{"compound": "GaCuPt₆", "space_group": "Fm-3m", "method": "r2SCAN", "electron phonon coupling lambda": 0.69, "three lowest branches share of lambda [%]": 27, "superconducting temperature [K]": 2.8, "superconducting temperature anisotropic [K]": 3.5, "superconducting temperature by McMillan's formula [K]": 3.0, "superconducting temperature by Allen and Dynes formula [K]": 3.1}
{"compound": "Au₃Hf", "space_group": "Pmmn", "method": "r2SCAN", "electron phonon coupling lambda": 0.39, "three lowest branches share of lambda [%]": 29, "superconducting temperature [K]": 0.13, "superconducting temperature anisotropic [K]": 0.15, "superconducting temperature by McMillan's formula [K]": 0.14, "superconducting temperature by Allen and Dynes formula [K]": 0.15}